DFT results

Q: What does TASK give for an O vacancy near the interface of SiO2 on the ±c polar faces of 4H-SiC (4.3 Å into the amorphous SiO2 from interface 2, the C face, (000-1), of 4H-SiC against SiO2, at a site bonded to 2 Si) (remark: one site in one model; shallow levels aren't counted)?
A: The charge state stable throughout the bandgap of 4H-SiC is 0.00 e.